The (001) surface of HfNi15Cu14H16 (P4) was studied in r2SCAN meta-GGA, where its adsorption energy of intact H2 (r²SCAN) equals -0.30 eV.
Within r2SCAN meta-GGA, the (01-12) face of titanium vanadium molybdenum oxide (TiV4MoO9) (P-3, #147) is found to have an adsorption energy of intact H2 (r²SCAN) of -0.41 eV.
Ba4P2S(001) surface (Pnma, #62) was studied in r2SCAN meta-GGA, where its adsorption energy of intact H2 (r²SCAN) equals -0.08 eV.
Within r2SCAN meta-GGA, ordered Hf0.5Zr0.5O2(111) surface (P2/c, #13) is found to have an adsorption energy of intact H2 (r²SCAN) of -0.22 eV.
The (111) surface of Lu2SnS4 (Fd-3m) was studied in r2SCAN meta-GGA, where its adsorption energy of intact H2 (r²SCAN) equals -0.24 eV.
TlBa2RhNb2O9(10-12) surface (P-3m1, #164) was studied in r2SCAN meta-GGA, where its adsorption energy of intact H2 (r²SCAN) equals -0.52 eV.
Within r2SCAN meta-GGA, the (110) face of Co-Cu-Ga compound Co3CuGa4 (Im-3m, #229) is found to have an adsorption energy of intact H2 (r²SCAN) of -0.35 eV.
The (101) face of gallium iridium oxide (Ga2IrO6) (Pnnm, #58) was studied in r2SCAN meta-GGA, where its adsorption energy of intact H2 (r²SCAN) equals -0.11 eV.